DFT results

Task: estimate the HISS result for the (100) surface plane of Ag1 Ca2 Cu2 (C2/c) (t$_{film}$ = 14.2 Å) (remark: doubtful: it includes the strain energy of another functional's geometry).
Answer: surface energy per unit area 0.7 J m⁻²

Task: estimate the HSE06 result for the (110) surface plane of CeSi$_{2}$ (cerium disilicide) (I4$_{1}$/amd) (t$_{film}$ = 5.7 Å) (remark: doubtful: it includes the strain energy of another functional's geometry).
Answer: surface energy per unit area 1.0 J m⁻²

Q: What does PBEsol give for the (10-10) surface plane of Cs$_{2}$PbCl$_{6}$ (cesium hexachloroplumbate(IV)) (P-3m1) (t$_{film}$ = 18.9 Å)?
A: The surface energy per unit area is 0.1 J m⁻².

Task: estimate the BEEF-vdW result for the (11-20) surface plane of As1 Au1 Ca1 (P-6m2) (t$_{film}$ = 15.2 Å) (remark: doubtful: it includes the strain energy of another functional's geometry).
Answer: surface energy per unit area 0.7 J m⁻²

Task: estimate the MACE-MPA-0 (machine-learned potential) result for the (11-20) surface plane of Co1 Ge1 Nb1 (P6$_{3}$mc) (t$_{film}$ = 6.0 Å).
Answer: surface energy per unit area 2.2 J m⁻²

Task: estimate the LDA result for the (110) surface plane of Ca1 O2 Sr1 (P4/mmm) (t$_{film}$ = 7.4 Å) (remark: doubtful: it includes the strain energy of another functional's geometry).
Answer: surface energy per unit area 0.9 J m⁻²

Task: estimate the HSE06 result for the (100) surface plane of Cs1 F5 Rb4 (C2/m) (t$_{film}$ = 11.6 Å).
Answer: surface energy per unit area 0.4 J m⁻²

Q: What does HISS+SOC give for the (001) surface of Hf2PtGa2 (C2/m) (8.6 Å film) (remark: doubtful: it includes the strain energy of another functional's geometry)?
A: The surface energy per unit area is 2.0 J m⁻².

Task: estimate the PET-OMat-S (machine-learned potential) result for the (001) surface of HfNbSn (I4/mmm) (15.2 Å film).
Answer: surface energy per unit area 1.0 J m⁻²

Task: estimate the MS-PBEl result for the (001) surface plane of Cl1 F1 Rb1 (I4/mmm) (t$_{film}$ = 9.2 Å) (remark: doubtful: it includes the strain energy of another functional's geometry).
Answer: surface energy per unit area 0.1 J m⁻²

Q: What does PET-MAD-S 1.6 (machine-learned potential) give for the (110) surface of MnP-type ZrTe (Pnma) (10.0 Å film)?
A: The surface energy per unit area is 1.1 J m⁻².

Q: What does HSE06 give for the (001) surface plane of Nb2 Pt3 (Immm) (t$_{film}$ = 7.1 Å) (remark: doubtful: it includes the strain energy of another functional's geometry)?
A: The surface energy per unit area is 2.7 J m⁻².

Task: estimate the SOGGA result for the (110) surface plane of Ag2 Rh1 Sr4 (C2/m) (t$_{film}$ = 13.2 Å) (remark: doubtful: it includes the strain energy of another functional's geometry).
Answer: surface energy per unit area 0.7 J m⁻²

Q: What does HISS give for the (100) surface of Pt5Cu2Ga (Pbam) (10.7 Å film) (remark: doubtful: it includes the strain energy of another functional's geometry)?
A: The surface energy per unit area is 2.0 J m⁻².

Task: estimate the LDA result for the (100) surface plane of Ca1 H4 Pt1 (Immm) (t$_{film}$ = 3.9 Å) (remark: doubtful: it includes the strain energy of another functional's geometry).
Answer: surface energy per unit area 0.6 J m⁻²

Task: estimate the PBEsol result for the (100) surface plane of Co3 Fe2 Ni4 (C2/m) (t$_{film}$ = 10.0 Å).
Answer: surface energy per unit area 2.9 J m⁻²

Q: What does HSE12 give for the (110) surface of Cu2HgGeSe2Te2 (Fmm2) (8.9 Å film) (remark: doubtful: it includes the strain energy of another functional's geometry)?
A: The surface energy per unit area is 0.5 J m⁻².

Task: estimate the HSE06 result for the (001) surface plane of HfB (hafnium monoboride) (Cmcm) (t$_{film}$ = 11.2 Å) (remark: doubtful: it includes the strain energy of another functional's geometry).
Answer: surface energy per unit area 2.9 J m⁻²

Q: What does AM05 give for the (110) surface plane of Ga2 Ta3 Zr1 (Fmm2) (t$_{film}$ = 6.7 Å) (remark: doubtful: it includes the strain energy of another functional's geometry)?
A: The surface energy per unit area is 2.5 J m⁻².

Task: estimate the r2SCAN+SOC result for the (11-20) surface plane of Bi2 La1 Y1 (R-3m) (t$_{film}$ = 9.1 Å).
Answer: surface energy per unit area 0.9 J m⁻²

Q: What does LDA (VWN) give for the (110) surface plane of Mn1 Ru1 Ta2 (P4/mmm) (t$_{film}$ = 4.3 Å) (remark: doubtful: it includes the strain energy of another functional's geometry)?
A: The surface energy per unit area is 2.7 J m⁻².

Task: estimate the HSE06 result for the (010) surface plane of S1 Se2 Y2 (Immm) (t$_{film}$ = 8.4 Å).
Answer: surface energy per unit area 0.4 J m⁻²

Task: estimate the r2SCAN+rVV10 result for the (0001) surface plane of Fe3 Ni1 (R-3m) (t$_{film}$ = 6.5 Å).
Answer: surface energy per unit area 3.0 J m⁻²

Task: estimate the r2SCAN+SOC result for the (100) surface of Pd5Cu2Sb (I4/mmm) (10.1 Å film) (remark: doubtful: it includes the strain energy of another functional's geometry).
Answer: surface energy per unit area 1.5 J m⁻²

Q: What does MEAM (force field) give for the (10-11) surface plane of Co1 Ni4 (R-3m) (t$_{film}$ = 4.2 Å)?
A: The surface energy per unit area is 2.0 J m⁻².

Task: estimate the HISS result for the (100) surface plane of Ge3 Nb1 Ta4 (I4/mcm) (t$_{film}$ = 10.1 Å) (remark: doubtful: it includes the strain energy of another functional's geometry).
Answer: surface energy per unit area 2.8 J m⁻²

Q: What does PBEsol give for the (100) surface plane of Ba1 Cu1 Ga3 (I4mm) (t$_{film}$ = 4.4 Å)?
A: The surface energy per unit area is 0.9 J m⁻².

Task: estimate the r²SCAN result for the (010) surface plane of Co1 Te1 Y3 (P2$_{1}$/m) (t$_{film}$ = 11.6 Å).
Answer: surface energy per unit area 1.1 J m⁻²

Task: estimate the OFR2 result for the (001) surface of Pd2Au (C2/c) (6.9 Å film) (remark: doubtful: it includes the strain energy of another functional's geometry).
Answer: surface energy per unit area 1.3 J m⁻²

Task: estimate the PET-OMat-S (machine-learned potential) result for the (100) surface plane of As2 Cu1 U1 (P4/nmm) (t$_{film}$ = 7.8 Å).
Answer: surface energy per unit area 1.1 J m⁻²

Q: What does optB88-vdW give for the (10-10) surface plane of Au2 Ga1 Mg3 Y3 (P-62m) (t$_{film}$ = 13.1 Å) (remark: doubtful: it includes the strain energy of another functional's geometry)?
A: The surface energy per unit area is 1.4 J m⁻².

Task: estimate the HSE06 result for the (110) surface plane of Co4 Ni1 Ru1 (Amm2) (t$_{film}$ = 5.3 Å) (remark: doubtful: it includes the strain energy of another functional's geometry).
Answer: surface energy per unit area 1.8 J m⁻²